First-principles data

| compound | case | method | remark | Bader net atomic charge of the reacting W at the saddle point [e] | Bader net atomic charge of the reacting S at the saddle point [e] | Bader net atomic charge of the reacting Hf at the saddle point [e] | Bader net atomic charge of the reacting N at the saddle point [e] |
|---|---|---|---|---|---|---|---|
| W(110) (clean surface) | reaction [S]* + Hf(NEtMe)4 → NEtMe* + [S]Hf(NEtMe)3* (Hf(NEtMe)4 = tetrakis(ethylmethylamido)hafnium) at a full inhibitor layer of butanethiol (bound by BuSH → C4H9* + S* + ½ H2; 2.7 per nm²), A = 1.48 nm² per cell | r2SCAN+rVV10 | an unconfirmed saddle | 0.20 | -0.89 | 2.41 | -1.22 |